First-principles data

Compound; Symmetry; Theory; Compression modulus [GPa]
AgCu2GaS4; I-42m; r2SCAN; 80